| formula | space group | system | theory | result | expt. |
|---|---|---|---|---|---|
| trigonal AsSeI | P3m1, no. 156 | gap: own, wavelength: 589, thickness: 500 | r2SCAN meta-GGA | computed energy of the absorption threshold above the fundamental gap 0.04 eV; computed Kane energy at the minimum direct band gap 2.14 eV; variation of the optical absorption onset with polarisation 0.00 eV; α at λ = 589 nm 33.58 per μm; photovoltaic efficiency limit for an absorber thickness of 500 nm 30.9 %; refractive index at a wavelength of 589 nm 4.81 | - |
| K4TiSiS6 | Cm | gap: HSE06, wavelength: 589, thickness: 500 | an independent-particle absorption spectrum (r2SCAN, shifted to HSE06's gap) | computed energy of the absorption threshold above the fundamental gap 0.16 eV; variation of the optical absorption onset with polarisation 0.06 eV; α at λ = 589 nm 0.00 per μm; photovoltaic efficiency limit for an absorber thickness of 500 nm 2.5 %; refractive index at a wavelength of 589 nm 2.04; birefringence Δn at 589 nm 0.178 | - |
| triclinic CaCd(SeCN)<sub>4</sub> | P-1, no. 2 | gap: own, wavelength: 589, thickness: 500 | r2SCAN meta-GGA | computed energy of the absorption threshold above the fundamental gap 0.16 eV; computed Kane energy at the minimum direct band gap 0.12 eV; variation of the optical absorption onset with polarisation 0.07 eV; α at λ = 589 nm 0.00 per μm; photovoltaic efficiency limit for an absorber thickness of 500 nm 1.6 %; refractive index at a wavelength of 589 nm 2.10 | - |
| gamma′-GaSe | R-3m, no. 166 | gap: HSE06, wavelength: 589, thickness: 500 | an independent-particle absorption spectrum (r2SCAN, shifted to HSE06's gap) | computed energy of the absorption threshold above the fundamental gap 0.21 eV; variation of the optical absorption onset with polarisation 1.33 eV; α at λ = 589 nm 1.69 per μm; photovoltaic efficiency limit for an absorber thickness of 500 nm 24.6 %; refractive index at a wavelength of 589 nm 2.94; birefringence Δn at 589 nm 0.033 | GaSe (hexagonal, P-6m2): size of the birefringence = 0.34 (approximate); GaSe (phase not stated): refractive index = 3 (at 514 nm) |